Computed values

HfZrO4 [P21/c]; SevenNet-l3i5+D3(BJ) (machine-learned potential); volume per atom: 12.9 Å³ per atom
NbTaN2 [P-3m1, no. 164], P-3m1 atomic arrangement with 12% mixed pairs; PBE; calculated band gap E_g: 0.00 eV